TaMo2 (space group P4/mmm), (110) surface, 6.7 Å film by DFT-PBEsol → workfunction 4.7 eV
Pb3S2Se (space group Immm), (100) slab, 6.3 Å film by DFT-r2SCAN → workfunction 4.3 eV
Ca3PdAl3Ge2 (space group P-62m), (10-10) slab, 6.0 Å film by DFT-PBEsol → workfunction 3.4 eV
MgAg8In2 (space group C2/m), (100) slab, 7.2 Å film by DFT-r2SCAN → workfunction 4.2 eV
Au5Zn2Al2 (space group C2/m), (001) slab, 15.5 Å film by DFT-HSE06 → workfunction 4.5 eV
W5Ag3 (space group Immm), (100) slab, 8.3 Å film by MS1 → workfunction 4.1 eV
Hf2TiMoN2 (space group Amm2), (010) slab, 7.5 Å film by DFT-HSE06 → workfunction 3.7 eV
V2Pt3 (space group I4/mmm), (110) slab, 5.7 Å film by HSEsol → workfunction 5.0 eV
Sr4SnP (space group P4/mmm), (101) slab, 13.1 Å film by DFT-PBEsol → workfunction 2.0 eV
SrZn3 (space group C2/m), (100) surface, 15.2 Å film by BEEF-vdW → workfunction 3.2 eV
Ba2LaRh (space group P4/nmm), (100) slab, 12.3 Å film by DFT-PBEsol → workfunction 2.5 eV
Ni6Zn2N (space group Fm-3m), (111) slab, 8.3 Å film by DFT-r2SCAN → workfunction 5.4 eV
Ca2PtAs2, thin (001)-oriented layer, about 10 Å thick (on the ordered crystal's own axes), with Bi for the outermost As by DFT-HSE06 → workfunction 4.7 eV
ZrTiNbN3 (space group C2/c), (010) slab, 4.7 Å film by HSE12s → workfunction 2.9 eV
Al2VO5 (space group Cmcm), (010) slab, 9.3 Å film by vdW-DF-cx → workfunction 4.8 eV
FeCo7 (space group P-6m2), (11-20) slab, 4.9 Å film by DFT-HSE06 (remark: doubtful) → workfunction 4.2 eV